monoclinic ZrO2 [P21/c], C on O's site, charge +1, spin 1/2, on the O site with 3 Zr at a mean 2.09 Å, about C1 symmetry, nucleus: Zr with 6 O at 2.05 to 2.30 Å and 1 C at 2.50 Å, 2.5 Å from the atom with the most spin by DD-PBE0 on HSE06 geometries (remark: this charge is never the stable one; the isotropic part lacks core polarization) -> Zr-91 spin-dipolar hyperfine constant A_dip (A∥ = A_iso + 2A_dip) -9.56 MHz
monoclinic HfZrO4 [Pc], Si atom occupying a Hf lattice site, polar orthorhombic phase, Hf and Zr in alternate (001) planes, charge -1, spin 1/2, about C1 symmetry, nucleus: Zr with 7 O at 2.09 to 2.29 Å, 3.34 Å from the atom with the most spin by DD-PBE0 on HSE06 geometries (remark: the isotropic part lacks core polarization) -> Zr-91 spin-dipolar hyperfine constant A_dip (A∥ = A_iso + 2A_dip) -0.76 MHz